Calculated properties

Within PBEsol, Ba₄Tl₃InBi₃As in Cm is found to have a mean distance from As to its 6 nearest neighbours of 3.121 Å and a mean distance from Bi to its 6 nearest neighbours of 3.273 Å.
Within r²SCAN+D3(BJ), Te₄As₃PSe₂ in Cm is found to have a mean distance from As to its 6 nearest neighbours of 2.800 Å and a mean distance from P to its 6 nearest neighbours of 2.761 Å.